Computed values

* 4H-SiC, Rh substituting for Si (RhSi), global-minimum configuration found for each charge state: DFT (r2SCAN) (remark: not checked against measurements) lowest eigenvalue of the elastic dipole tensor in charge state +1, with the Fermi level at the VBM (positive for lattice expansion) 3.7 eV, elastic dipole tensor, middle principal component, q = +1, E_F at VBM, positive if the defect expands the lattice 7.6 eV, largest principal value of the elastic dipole tensor in charge state +1 with the Fermi level at the VBM (positive for lattice expansion) 7.6 eV
* baddeleyite-type HfO₂, Ru interstitial (Ruᵢ), global-minimum configuration found for each charge state: DD-r2SCAN (remark: the spin is unsure; the supercell may bias an open shell's anisotropy; not checked against measurements) lowest eigenvalue of the elastic dipole tensor in charge state +2, with the Fermi level at the VBM (positive for lattice expansion) 4.2 eV, elastic dipole tensor, middle principal component, q = +2, E_F at VBM, positive if the defect expands the lattice 13.8 eV, largest principal value of the elastic dipole tensor in charge state +2 with the Fermi level at the VBM (positive for lattice expansion) 19.3 eV
* alpha-quartz SiO₂, defect pair of a Si monovacancy and the Li interstitial (V_Si–Liᵢ), global-minimum configuration found for each charge state: DD-r2SCAN (remark: the supercell may bias an open shell's anisotropy; not checked against measurements) lowest eigenvalue of the elastic dipole tensor in charge state -2, with the Fermi level at the VBM (positive for lattice expansion) -6.6 eV, elastic dipole tensor, middle principal component, q = -2, E_F at VBM, positive if the defect expands the lattice 3.6 eV, largest principal value of the elastic dipole tensor in charge state -2 with the Fermi level at the VBM (positive for lattice expansion) 9.3 eV
* w-AlN, defect pair of O substituting for N and O substituting for N (ON–ON), global-minimum configuration found for each charge state: DD-r2SCAN (remark: not checked against measurements) lowest eigenvalue of the elastic dipole tensor in charge state 0 (positive for lattice expansion) -1.5 eV, intermediate eigenvalue of the elastic dipole tensor in charge state 0 (positive for lattice expansion) 3.8 eV, largest principal value of the elastic dipole tensor in charge state 0 (positive for lattice expansion) 18.8 eV
* diamond cubic Si, substitutional O atom (OSi), global-minimum configuration found for each charge state: DFT (r2SCAN) lowest eigenvalue of the elastic dipole tensor in charge state +1, with the Fermi level at the VBM (positive for lattice expansion) -11.2 eV, elastic dipole tensor, middle principal component, q = +1, E_F at VBM, positive if the defect expands the lattice -0.8 eV, largest principal value of the elastic dipole tensor in charge state +1 with the Fermi level at the VBM (positive for lattice expansion) 3.2 eV
* rutile SnO2 (P42/mnm), F on O's site next to a vacancy of O, in the lowest form on its migration path: DFT (PBEsol) (remark: the pair may not be bound; a rival form or path lies close; not checked against measurements) lowest eigenvalue of the elastic dipole tensor in charge state +3, with the Fermi level at the VBM (positive for lattice expansion) -12.1 eV, elastic dipole tensor, middle principal component, q = +3, E_F at VBM, positive if the defect expands the lattice 9.0 eV, largest principal value of the elastic dipole tensor in charge state +3 with the Fermi level at the VBM (positive for lattice expansion) 14.5 eV
* monoclinic Ga₂O₃, defect pair of the H interstitial and the H interstitial (Hᵢ–Hᵢ), global-minimum configuration found for each charge state: hybrid DFT (HSE06) (remark: the pair may not be bound; not checked against measurements) lowest eigenvalue of the elastic dipole tensor in charge state +2, with the Fermi level at the VBM (positive for lattice expansion) 5.6 eV, elastic dipole tensor, middle principal component, q = +2, E_F at VBM, positive if the defect expands the lattice 6.2 eV, largest principal value of the elastic dipole tensor in charge state +2 with the Fermi level at the VBM (positive for lattice expansion) 9.2 eV
* A-La₂O₃, Ti substituting for La (TiLa), global-minimum configuration found for each charge state: DD-r2SCAN (remark: the supercell may bias an open shell's anisotropy; not checked against measurements) lowest eigenvalue of the elastic dipole tensor in charge state 0 (positive for lattice expansion) -8.3 eV, intermediate eigenvalue of the elastic dipole tensor in charge state 0 (positive for lattice expansion) -7.5 eV, largest principal value of the elastic dipole tensor in charge state 0 (positive for lattice expansion) -0.5 eV
* wurtzite GaN (P6₃mc), defect pair of Li substituting for Ga and the F interstitial (Li_Ga–Fᵢ), global-minimum configuration found for each charge state: hybrid DFT (HSE06) (remark: not checked against measurements) lowest eigenvalue of the elastic dipole tensor in charge state -1, with the Fermi level at the VBM (positive for lattice expansion) 6.6 eV, elastic dipole tensor, middle principal component, q = -1, E_F at VBM, positive if the defect expands the lattice 7.9 eV, largest principal value of the elastic dipole tensor in charge state -1 with the Fermi level at the VBM (positive for lattice expansion) 19.4 eV
* sapphire (Al₂O₃), defect pair of C substituting for Al and an O self-interstitial (C_Al–Oᵢ), global-minimum configuration found for each charge state: DD-r2SCAN (remark: not checked against measurements) lowest eigenvalue of the elastic dipole tensor in charge state -3, with the Fermi level at the VBM (positive for lattice expansion) 23.9 eV, elastic dipole tensor, middle principal component, q = -3, E_F at VBM, positive if the defect expands the lattice 40.9 eV, largest principal value of the elastic dipole tensor in charge state -3 with the Fermi level at the VBM (positive for lattice expansion) 52.6 eV
* bixbyite In₂O₃ (Ia3̄), Cl interstitial (Clᵢ), in the energetically most favorable arrangement on its migration route: DFT (r2SCAN) (remark: a rival form or path lies close; not checked against measurements) lowest eigenvalue of the elastic dipole tensor in charge state +1, with the Fermi level at the VBM (positive for lattice expansion) 15.2 eV, elastic dipole tensor, middle principal component, q = +1, E_F at VBM, positive if the defect expands the lattice 20.9 eV, largest principal value of the elastic dipole tensor in charge state +1 with the Fermi level at the VBM (positive for lattice expansion) 29.1 eV
* BN (F-43m), vacancy of N next to interstitial H, in its lowest form at each charge: DFT (r2SCAN) (remark: not checked against measurements) lowest eigenvalue of the elastic dipole tensor in charge state 0 (positive for lattice expansion) -6.4 eV, intermediate eigenvalue of the elastic dipole tensor in charge state 0 (positive for lattice expansion) -6.4 eV, largest principal value of the elastic dipole tensor in charge state 0 (positive for lattice expansion) 24.2 eV
* beta-Si₃N₄, La interstitial (Laᵢ), in the energetically most favorable arrangement on its migration route: hybrid DFT (HSE06) (remark: not checked against measurements) lowest eigenvalue of the elastic dipole tensor in charge state +3, with the Fermi level at the VBM (positive for lattice expansion) -3.1 eV, elastic dipole tensor, middle principal component, q = +3, E_F at VBM, positive if the defect expands the lattice 22.0 eV, largest principal value of the elastic dipole tensor in charge state +3 with the Fermi level at the VBM (positive for lattice expansion) 22.0 eV
* alpha-Ti, Si-vacancy complex (SiTi–VTi), in the energetically most favorable arrangement on its migration route: DFT (r2SCAN) (remark: a rival form or path lies close; the same calculation in PBEsol missed its lab check) lowest principal elastic dipole moment (positive sign: defect expands the lattice) -12.3 eV, intermediate principal elastic dipole component (sign convention: positive = expansive) -9.9 eV, largest eigenvalue of the defect force-dipole tensor (positive when the defect expands the lattice) -6.8 eV
* InGaZnO4 (P2/m), W on Ga's site, with its cations ordered, in its lowest form at each charge: hybrid DFT (HSE06) (remark: the supercell may bias an open shell's anisotropy; not checked against measurements) lowest eigenvalue of the elastic dipole tensor in charge state +2, with the Fermi level at the VBM (positive for lattice expansion) 6.4 eV, elastic dipole tensor, middle principal component, q = +2, E_F at VBM, positive if the defect expands the lattice 7.9 eV, largest principal value of the elastic dipole tensor in charge state +2 with the Fermi level at the VBM (positive for lattice expansion) 16.9 eV